Calculated properties

DFT-PBEsol predicts that the band of the antisymmetric deformation of CH3 bonded to C (mixed with the scissor of CH2 bonded to C and N; 3 modes per cell) at the reacting site after the step O-H* + (O)2Hf(NEtMe)2* → (O)3Hf(NEtMe)* + HNEtMe (earlier: Hf(NEtMe)4 binds at O-H and loses NEtMe as HNEtMe, then the grafted group loses NEtMe as HNEtMe to another O-H) on amorphous SiO2 with 4.1 OH/nm² (lateral cell size 1.5 nm²) (remark: not checked against measurements; one small patch, and a learned potential made the glass; the product may have lower forms) has a surface-normal component of the infrared intensity per cell of 5.7 km/mol.
DFT-r2SCAN predicts that vacancy-mediated migration of Au in cubic NbC (Fm-3m, no. 225) (C-site substitutional–vacancy pair, vacancy also on the C site) (remark: this method missed its lab check) has a Q at fixed vacancy concentration of 3.38 eV.
r2SCAN molecular dynamics predicts that the recoil ejection of SiO from the surface of Si3N4 (β phase) (10-10), bare prior to replacing 2 N with 3 O (3.0 per square nanometre) (one trajectory at a recoil energy of 20.83 eV, collective outward-normal kick to SiO including bridging ligands, 1 Si-N, 2 Si-O and 1 O-Si surface bonds, Si 1.04 Å below the highest atom, 1.32 nm² cell, 0 K) has a net potential-energy increase ΔE_p after 83.52 fs of 14.36 eV and a net potential-energy increase ΔE_p after 108.26 fs of 14.70 eV.
RPBE gives the Σ5 (670)/(9-20) asymmetric tilt grain boundary with a [001] tilt axis in FCC Rh (remark: not checked against measurements) a work of separation per unit area of 3.04 J m⁻².
r2SCAN + harmonic transition-state theory predicts that an intact Hf-O bond near the interface of m-HfO2(001) on amorphous SiO2 (0.1 Å into the monoclinic HfO2 from interface 2, total charge 0, reaction: among the atoms of Hf-O + H2, a step that breaks Si-O and H-H and forms Si-H, Si-O and O-H) (remark: one path at one site in one model; a more direct path may be much lower; only H's modes are counted; no tunnelling; not checked against measurements) has a hydrogen-to-deuterium isotope effect on the forward reaction rate at 125 °C of 1.1, a hydrogen-to-deuterium isotope effect on the forward reaction rate at 400 °C of 1.5, a H/D KIE for the reverse step at 125 °C of 2.9 and a H/D KIE for the reverse step at 400 °C of 2.0.
DFT-PBEsol gives polar orthorhombic (Pca21) ZrO2 with Si on 3.12% of the cation sites and Ti on 3.12% of the cation sites (σ = 0, single SQS configuration, Zr30SiTiO64) (remark: not checked against measurements; the polar phase is strongly distorted) an a-axis lattice parameter of 5.263 Å, a cell length b of 5.050 Å and a c of 5.061 Å.
DFT-HSE06 predicts that interstitial C near the polar-face SiO2/4H-SiC interfaces, model 3 (3.6 Å into the 4H-SiC from interface 2, the C face, (000-1), of 4H-SiC against SiO2, bonded to 1 C + 3 Si at charge +2, bonded to 1 C + 3 Si at charge -2, Fermi level at the VBM of 4H-SiC, against graphite) (remark: one site in one model; not checked against measurements) has a formation energy for a defect charge of +2 of 3.60 eV, a formation energy for a defect charge of +1 of 4.42 eV and a formation energy for a defect charge of 0 of 5.93 eV.
ωB97M-V/SMD//B3LYP-D4 predicts that the first transition state in the aqueous oxidation of the Si-Si bond of Si(OH)F-Si on an edge of a ten-atom cage cut from silicon and capped with H, as on a (100) face (a cluster model of silicon) by H2O2 with F⁻ (3 further explicit waters, etchant at 1 mol/L, its parts already together, multistep oxidation; at this point: Si-O forms and 2 H transfers) has a Si-Si Wiberg bond order (bond to the leaving group) of 0.87, an intrinsic atomic orbital partial charge on the central silicon atom of 1.17 e, an IAO-derived partial atomic charge on the Si being displaced of -0.04 e and a bond order (Wiberg) of the nascent Si–O bond of 0.38.
optB88-vdW//rev-vdW-DF2 gives H loss from Si3H8* to give SiH3SiH2SiH2* and H* on the Si-terminated (111) facet of NiSi2 already carrying 15.6 Ni adatoms per nm² (simulation cell of 1.15 nm² in the surface plane) (remark: the same calculation in rev-vdW-DF2 missed its lab check on clean surfaces' barriers; it binds differently on the clean surface) a transition-state destabilization relative to the clean surface, both energies referenced to the gas (positive = less stable) of -2.80 eV.
r2SCAN + T-matrix predicts that Sb incorporated on the P sublattice in B3 AlP (charge state q = 0) (remark: not checked against measurements) has a lowest phonon resonance frequency (sharp or broad resonance) in the scattering phase shifts of 2.6 THz.
r2SCAN+rVV10//rev-vdW-DF2 predicts that the reaction SiBr2* → SiBr* + Br* on Si-terminated ZrSi2(021) (axes c < a < b) (remark: the same calculation in rev-vdW-DF2 missed its lab check) has an energy barrier for the surface reaction from the adsorbed initial state of 0.26 eV and a transition-state energy relative to the gas-phase reactant of -2.51 eV.
PBE0-D3(BJ)//ωB97X-D3(BJ) predicts that the gas-phase ion-pair formation e⁻ + IrCp(vtms)(CO) → IrCp(CO)⁻ + SiMe3(vinyl)⁺ + e⁻ (vtms: vinyltrimethylsilane) (remark: not checked against measurements) has a thermochemical onset at 0 K of 10.14 eV.